{"formula": "3C-SiC", "case": "vanadium substitutional on silicon, 3C polytype, charge -1, spin 1, about Td symmetry, nucleus: V with 4 C at 2.02 Å, part of the defect and with the most spin", "xc": "r2SCAN on HSE06 geometries", "remark": "not checked against measurements", "quadrupole coupling constant e²qQ/h for ⁵¹V [MHz]": 0.00}
{"formula": "GaAs", "case": "vanadium substitutional on gallium, charge 0, spin 1, about Td symmetry, nucleus: V with 4 As at 2.47 Å, part of the defect and with the most spin", "xc": "HSE06", "remark": "not checked against measurements", "quadrupole coupling constant e²qQ/h for ⁵¹V [MHz]": 0.00}